Relaxed structures from a DFT study of interstitial O near the interface of monoclinic HfO2(001) on amorphous SiO2

They can include metastable forms and reference structures, such as a clean host or a free molecule. Learned potentials proposed many of the starting structures, and made any amorphous part.

A periodic cell (Hf100O357Si78, charge -2), relaxed in HSE06:
535
Lattice="11.5873 11.5557 0 -11.3424 11.5557 0 0 0 26.6217" pbc="T T T"
O -0.967 1.831 0.111
O 0.532 4.081 0.057
O 2.873 8.645 0.093
O -3.527 8.833 0.104
O 7.936 8.831 0.103
O -8.005 11.328 0.101
O 3.455 11.326 0.09
O -0.841 13.384 0.11
O 0.646 15.637 0.058
O 2.998 20.203 0.11
O 1.179 6.733 0.217
O 1.293 18.295 0.213
O -5.179 15.711 0.314
O 6.288 15.712 0.311
O -1.833 5.295 0.516
O 0.584 9.306 0.515
O -8.56 13.857 0.523
O 2.903 13.855 0.513
O -1.714 16.856 0.516
O 0.709 20.866 0.535
O -3.884 11.82 0.612
O 7.579 11.808 0.626
Hf -5.773 11.411 0.687
Hf 5.687 11.406 0.689
O -6.023 7.025 0.765
O 5.441 7.017 0.772
Hf 3.532 6.782 0.968
Hf -1.471 9.014 0.981
Hf 3.658 18.34 0.972
Hf -1.349 20.571 0.984
Hf 0.783 2.23 1.233
Hf 0.908 13.787 1.23
Hf -3.703 4.486 1.258
Hf -3.582 16.041 1.26
Hf -2.22 12.345 1.415
Hf 9.245 12.345 1.418
Hf -6.611 14.751 1.401
Hf 4.856 14.751 1.399
Hf 0.125 5.585 1.593
Hf -9.057 10.103 1.572
Hf 2.406 10.101 1.559
Hf 0.247 17.142 1.591
Hf -4.651 7.995 1.682
Hf 6.816 7.99 1.682
O 3.613 4.897 1.759
O -10.145 11.873 1.787
O 1.317 11.87 1.778
O -3.027 14.24 1.817
O 8.436 14.238 1.817
O 3.741 16.453 1.757
O -5.612 9.74 1.889
O 5.85 9.73 1.884
O -0.841 7.351 2.002
O -0.721 18.906 2.004
O -1.339 10.689 2.399
O 10.127 10.689 2.402
O -5.874 13 2.356
O 5.594 13.001 2.36
O 0.908 3.775 2.547
O -3.725 6.17 2.457
O 1.028 15.331 2.544
O -3.603 17.722 2.465
O -8.181 8.357 2.575
O 3.283 8.357 2.568
O -0.644 1.744 2.741
O -2.852 8.668 2.719
O 8.613 8.668 2.718
O -0.522 13.297 2.738
O 1.68 6.271 2.818
O -7.61 10.961 2.797
O 3.858 10.963 2.78
O -5.041 15.569 2.829
O 6.427 15.569 2.828
O 1.805 17.826 2.808
O -1.14 5.117 3.227
O -7.788 14.413 3.241
O 3.67 14.409 3.226
O -1.024 16.667 3.221
O 1.251 9.74 3.273
O -3.205 12.111 3.279
O 8.271 12.115 3.291
O 1.372 21.297 3.281
O -5.577 7.585 3.491
O 5.893 7.586 3.498
Hf 2.618 4.618 3.707
Hf -1.974 6.973 3.719
Hf -11.132 11.558 3.669
Hf 0.336 11.558 3.663
Hf -4.2 13.844 3.699
Hf 7.272 13.848 3.701
Hf 2.741 16.173 3.699
Hf -1.854 18.524 3.717
Hf -6.631 9.351 3.763
Hf 4.837 9.351 3.754
Hf -7.376 12.608 4.048
Hf 4.092 12.609 4.038
Hf 1.768 7.932 4.142
Hf -2.806 10.301 4.111
Hf 8.664 10.298 4.112
Hf 1.888 19.483 4.141
Hf -0.604 3.352 4.169
Hf -5.147 5.69 4.179
Hf -0.488 14.906 4.164
Hf -5.03 17.243 4.187
O 6.651 10.043 4.45
O -9.409 12.349 4.41
O 2.058 12.347 4.404
O -2.607 3.042 4.505
O 4.317 5.401 4.47
O -4.813 10.03 4.464
O -2.49 14.584 4.51
O 4.445 16.945 4.466
O -0.241 7.568 4.562
O -0.121 19.108 4.563
O -0.92 10.555 5.047
O -5.484 12.879 5.035
O 5.987 12.873 5.035
O 1.309 3.64 5.104
O -3.249 5.939 5.103
O 10.545 10.555 5.052
O 1.428 15.189 5.096
O -3.125 17.487 5.118
O -7.827 8.255 5.155
O 3.643 8.256 5.157
O -0.312 1.47 5.338
O 4.376 10.726 5.346
O -0.189 13.021 5.336
O 2.065 6.08 5.411
O -2.512 8.394 5.371
O -7.084 10.725 5.358
O -4.738 15.334 5.386
O 6.735 15.336 5.386
O 2.189 17.625 5.395
O -2.39 19.941 5.366
O 1.365 8.968 5.925
O -3.187 11.306 5.921
O 8.279 11.291 5.93
O -7.75 13.579 5.92
O 3.721 13.595 5.899
O -0.849 15.936 5.944
O 1.478 20.508 5.923
O -0.966 4.389 5.952
O -5.511 6.597 6.038
O 5.953 6.579 6.051
Hf 1.589 1.72 6.302
Hf -0.615 8.636 6.349
Hf -5.188 10.959 6.317
Hf 6.279 10.964 6.304
Hf 1.717 13.292 6.293
Hf -2.982 4.059 6.357
Hf 3.924 6.359 6.382
Hf -2.863 15.603 6.355
Hf 4.048 17.905 6.371
Hf -0.494 20.164 6.355
Hf -1.438 11.973 6.728
Hf 10.02 11.976 6.731
Hf -6.027 14.304 6.733
Hf 5.445 14.304 6.728
Hf 0.774 5.059 6.798
Hf -3.783 7.365 6.799
Hf -8.374 9.655 6.761
Hf 3.109 9.661 6.755
Hf 0.898 16.605 6.793
Hf -3.642 18.899 6.801
O -9.365 11.426 7.03
O 2.127 11.441 7.031
O 4.337 4.522 7.119
O -4.757 9.14 7.114
O 6.702 9.114 7.071
O -2.373 13.79 7.144
O 9.097 13.796 7.129
O 4.503 16.084 7.122
O -0.145 6.863 7.226
O -0.019 18.399 7.228
O -0.58 10.284 7.644
O 1.643 3.341 7.709
O -2.901 5.67 7.738
O -7.469 7.945 7.748
O -5.148 12.595 7.663
O 6.345 12.6 7.662
O 1.775 14.895 7.703
O -0.471 21.821 7.654
O 3.991 7.957 7.758
O -2.778 17.193 7.77
O 4.793 10.526 7.928
O 0.222 12.841 7.947
O 0.092 1.276 7.951
O 2.439 5.915 8.04
O -2.112 8.207 8.034
O -6.705 10.514 7.95
O -4.33 15.167 7.983
O 7.154 15.176 8.001
O 2.577 17.439 8.005
O -1.984 19.724 8.022
O 2.019 9.316 8.523
O -2.539 11.625 8.513
O 8.968 11.649 8.528
O 4.423 13.987 8.53
O 2.142 20.856 8.513
O -0.315 4.702 8.612
O -7.046 14.002 8.557
O -0.208 16.23 8.589
O 6.666 7.035 8.662
O -4.803 7.055 8.662
Hf 5.671 8.815 8.93
Hf -10.408 11.087 8.917
Hf 1.103 11.133 8.89
Hf -3.449 13.418 8.912
Hf 8.04 13.437 8.932
Hf 3.316 4.208 8.974
Hf -1.227 6.533 9.044
Hf -5.837 8.814 8.985
Hf 3.463 15.756 8.98
Hf -1.096 18.05 9.076
Hf -6.694 12.14 9.318
Hf 4.875 12.172 9.317
Hf 0.15 2.861 9.368
Hf -4.395 5.226 9.426
Hf -2.118 9.836 9.394
Hf 9.395 9.821 9.372
Hf 0.286 14.445 9.392
Hf -4.236 16.761 9.432
Hf 2.649 19.069 9.436
Hf 2.483 7.566 9.471
O -8.698 11.91 9.612
O 2.858 11.873 9.627
O 7.394 9.519 9.682
O -4.111 9.542 9.757
O 5.232 16.437 9.83
O -6.253 16.48 9.808
O -1.839 2.473 9.871
O 0.515 7.099 9.935
O -1.709 13.943 9.886
O 0.677 18.561 9.903
O -0.222 10.157 10.196
O -0.061 21.588 10.23
O 1.989 3.199 10.296
O -2.502 5.449 10.326
O -4.788 12.411 10.259
O 6.779 12.429 10.267
O 2.152 14.737 10.289
O -7.029 7.719 10.351
O 4.431 7.764 10.372
O -2.369 16.909 10.405
O 5.159 10.242 10.508
O 0.612 12.549 10.543
O -4.008 14.853 10.514
O 0.381 0.953 10.575
O 2.838 5.607 10.639
O -6.397 10.229 10.565
O 7.463 14.915 10.595
O 2.995 17.141 10.612
O -1.782 7.956 10.746
O -1.616 19.41 10.724
O 2.243 20.266 11.049
O 2.1 8.791 11.128
O 8.988 10.857 11.111
O -7.075 13.162 11.09
O 4.523 13.207 11.078
O -0.229 3.872 11.237
O -2.532 10.956 11.152
O -0.093 15.411 11.244
Hf -2.251 3.776 11.486
O -4.708 6.15 11.494
Hf -9.117 12.794 11.539
Hf 2.491 12.796 11.514
O -4.617 17.661 11.469
Hf 4.727 5.943 11.595
Hf 7.063 10.399 11.609
Hf -4.487 10.489 11.616
Hf -2.12 15.156 11.584
Hf 0.124 8.262 11.727
Hf 4.852 17.45 11.662
Hf 0.311 19.679 11.723
Hf -0.722 11.549 11.819
Hf -5.26 13.783 11.778
Hf 3.901 9.447 11.922
Hf 6.332 13.708 11.922
Hf 1.518 4.612 12.017
Hf -7.736 9.409 12.029
Hf 10.768 11.309 12.002
Hf 1.709 16.166 12.071
O -8.673 11.093 12.2
O 3.042 11.131 12.244
O 7.568 8.689 12.336
Hf -3.084 7.115 12.399
O -4.011 8.823 12.437
O -6.336 15.51 12.415
Hf -2.891 18.536 12.364
O 1.463 6.821 12.583
O 5.29 15.466 12.582
O 1.633 18.288 12.585
O -0.458 9.858 12.701
O 2.523 2.935 12.832
O -1.746 13.172 12.825
O 2.748 14.475 12.799
O -0.151 21.207 12.826
O -7.241 7.53 12.924
O 4.012 7.588 12.947
O 6.78 12.02 12.894
O -4.206 12.217 12.883
O -2.205 5.068 13.037
O 8.396 14.214 12.959
O -3.763 14.608 13.029
O -6.16 10.613 13.109
O 0.834 12.212 13.113
O -2.013 16.415 13.127
O -0.832 18.501 13.133
O 0.565 0.846 13.193
O -0.975 7.128 13.197
O 5.397 10.184 13.151
O 3.252 5.297 13.316
O 3.434 16.92 13.255
O 9.464 11.988 13.375
Si -7.382 14.856 13.51
O 0.382 4.777 13.609
Si 2.722 6.82 13.591
Si -3.153 13.238 13.639
O 4.978 13.285 13.628
O -6.492 13.357 13.551
Si 4.164 14.749 13.571
Si 2.917 18.523 13.618
O 0.576 16.204 13.668
O 2.478 20.42 13.689
Si -0.937 5.621 13.914
Si -0.747 17.044 13.941
Si 5.448 11.621 14.041
O 1.64 9.804 14.194
Si -6.433 11.798 14.174
Si 9.11 13.328 14.172
O -3.379 6.997 14.389
Si 0.879 11.277 14.42
O -3.24 18.478 14.353
Si 0.039 0.896 14.738
O -0.992 2.167 14.797
O -7.883 11.599 14.79
O 4.047 11.276 14.863
O 2.346 7.4 15.052
O -0.61 11.018 15.059
O -7.462 15.103 15.066
O 3.898 15.094 15.091
O 2.584 18.689 15.247
Si 1.952 20.227 15.219
O 10.889 11.109 15.301
O -3.249 13.167 15.26
O 6.35 11.74 15.406
O -5.427 11.841 15.435
O -1.111 5.403 15.51
Si 1.749 8.845 15.509
O 8.197 13.462 15.498
O -0.918 16.9 15.548
O 0.365 20.168 15.51
O -2.218 20.61 15.543
O -2.37 9.085 15.638
O 1.714 11.947 15.646
Si -3.067 19.228 15.748
Si -3.205 7.69 15.81
O -10.042 12.507 15.773
Si -0.785 21.237 15.941
O 0.243 8.74 16.08
Si -0.997 9.802 16.06
Si 3.09 11.206 16.111
Si -8.832 11.464 16.059
O -9.143 9.877 16.198
Si -4.553 12.93 16.238
Si 6.899 12.944 16.301
O -4.666 7.937 16.429
O 6.821 7.954 16.385
O 2.727 9.651 16.514
O 5.921 14.229 16.523
O -5.365 14.326 16.466
Si 4.588 15.139 16.529
Si -6.752 15.172 16.492
O 4.778 5.189 16.776
O 4.851 16.707 16.804
O -2.472 6.856 17.021
O -2.361 18.383 16.972
Si -1.247 5.81 17.061
Si -1.104 17.386 17.068
O 3.652 11.948 17.425
O -8.102 11.952 17.416
O -1.162 10.409 17.534
O -7.831 14.593 17.531
O -0.813 21.466 17.548
O 0.123 6.515 17.555
O -6.916 7.732 17.61
O 4.591 7.707 17.626
O 3.499 14.592 17.588
O 0.207 18.188 17.578
O -4.207 12.329 17.698
Si -5.416 8.344 17.777
Si 6.092 8.33 17.754
O 7.219 12.366 17.783
Si 4.189 6.167 17.924
O -5.224 9.93 17.892
O 6.247 9.914 17.91
Si 4.271 17.735 17.904
O 2.608 6.018 18.121
O 2.696 17.594 18.111
O -1.481 4.628 18.185
O -1.302 16.205 18.208
Si 3.206 13.2 18.337
Si -8.314 13.28 18.315
O 1.48 1.823 18.718
Si -4.467 11.082 18.725
Si 7.039 11.061 18.723
O 1.642 13.07 18.706
Si 1.168 6.328 18.76
Si 1.283 17.973 18.753
Si 10.145 10.477 18.994
O 6.665 7.679 19.145
Si -1.411 10.603 19.098
O -4.856 7.722 19.182
O 8.537 10.618 19.187
O 4.947 5.681 19.265
O -3.018 10.675 19.342
O 10.906 11.883 19.253
O 5.024 17.281 19.264
O 1.262 7.667 19.645
O -0.661 11.947 19.565
O -7.368 13.207 19.601
O 4.145 13.182 19.638
O 1.436 19.314 19.617
Si -0.797 4.334 19.653
O 0.63 5.108 19.681
Si -0.609 15.928 19.674
O 0.752 16.796 19.725
Si 0.336 1.451 19.796
O -0.741 9.381 19.932
O -5.502 11.367 19.932
Si 0.531 12.983 19.877
O -0.553 2.779 19.984
Si 6.137 6.443 20.034
Si -5.373 6.462 20.046
O 6.061 11.323 19.99
O -0.21 14.402 19.977
O -0.599 20.985 20.082
O -4.136 5.47 20.299
O -3.976 17.004 20.305
Si 0.697 8.891 20.503
O -9.614 10.112 20.479
O 1.804 10.086 20.459
Si 0.865 20.477 20.544
Si -6.547 12.344 20.67
Si 4.973 12.289 20.683
O -1.711 4.867 20.882
O -1.566 16.363 20.91
O -10.237 12.526 21.164
O 1.327 12.525 21.236
Si -3.174 5.024 21.515
O -6.02 6.849 21.492
O 5.473 6.85 21.469
O 3.817 11.494 21.541
O -5.56 13.321 21.476
O 5.913 13.286 21.523
Si -3.027 16.559 21.531
Si 2.214 11.195 21.585
Si -9.296 11.257 21.587
O -7.7 11.604 21.57
O -6.137 15.786 21.988
O 5.322 15.772 21.989
O 0.527 8.458 22.059
O -3.62 15.153 22.138
O 7.841 15.162 22.117
O 0.74 20.005 22.091
Si -5.126 14.578 22.36
Si 6.343 14.572 22.365
Si 5.031 5.737 22.559
Si 5.142 17.276 22.57
O -3.188 6.2 22.655
O -3.045 17.747 22.659
O -9.772 10.639 23.031
O 1.741 10.563 23.023
O 3.543 5.866 23.114
O 3.656 17.402 23.125
Si 0.748 9.31 23.413
Si 0.88 20.896 23.427
O -5.465 5.849 23.849
O -5.335 17.421 23.839
O -5.304 14.027 23.881
O 6.177 14.051 23.899
O -0.572 21.356 23.944
Si -4.069 6.615 23.968
O -0.678 9.814 23.954
Si -3.934 18.177 23.963
O -4.345 8.176 24.242
O 7.135 8.184 24.234
O 10.271 12.247 24.337
O -1.206 12.251 24.337
O -0.214 2.975 24.425
O 1.714 4.678 24.36
O -0.109 14.536 24.424
O 1.833 16.22 24.369
O -3.176 10.407 24.493
O 8.284 10.421 24.499
Si 3.22 5.189 24.561
O 1.328 8.385 24.601
O -7.823 12.997 24.596
O 3.656 12.996 24.591
Si 3.336 16.736 24.574
O 1.47 19.992 24.623
O -0.745 5.492 24.758
Si -1.652 10.761 24.806
Si 9.813 10.759 24.804
O -0.623 17.056 24.759
Si -6.543 13.993 24.898
Si 4.931 13.996 24.905
O -7.197 15.457 24.912
O 4.264 15.454 24.938
Si 0.341 4.353 25.071
Si 0.454 15.908 25.072
Si -0.363 1.605 25.219
Si -0.244 13.163 25.214
O -3.305 6.03 25.271
Si -4.187 9.414 25.294
Si 7.279 9.417 25.294
O -3.182 17.593 25.273
O 3.444 6.219 25.721
O -5.514 10.202 25.713
O 5.949 10.2 25.714
O -10.207 12.625 25.69
O 1.258 12.628 25.67
O 3.557 17.776 25.727
Si -1.775 6.21 25.769
Si -1.653 17.772 25.771
O -1.319 7.714 26.008
Si -8.572 12.654 25.995
Si 2.892 12.653 25.983
O -1.195 19.276 26.01
Si 1.376 8.212 26.201
Si 1.501 19.779 26.216
O -1.491 10.756 26.42
O 9.978 10.753 26.418
O -6.134 13.394 26.365
O 5.336 13.39 26.37
